Simulation summary

free-standing brookite TiO2 nanosheet with (210) faces and 3 cation layers, Miller indices referred to a 9.2 × 5.4 × 5.1 Å cell, clean surface | r2SCAN+rVV10 (remark: not checked against measurements) | surface stress along the cell's 5.12 Å edge (positive if tensile) -2.88 N/m | surface stress perpendicular to the cell's 5.12 Å edge (positive if tensile) 0.16 N/m | magnitude of the shear surface stress along the cell's 5.12 Å edge 0.00 N/m
freestanding (11-20)-oriented α-Al2O3 (corundum structure, R-3c) film 6 cation layers thick, orientation given for a 4.8 × 4.8 × 13.0 Å bulk cell, each surface carrying 2 adsorbed NH3 per 36 Å² | r2SCAN+rVV10 (remark: not checked against measurements) | surface stress along the cell's 5.12 Å edge (positive if tensile) -0.54 N/m | surface stress perpendicular to the cell's 5.12 Å edge (positive if tensile) 0.77 N/m | magnitude of the shear surface stress along the cell's 5.12 Å edge 1.49 N/m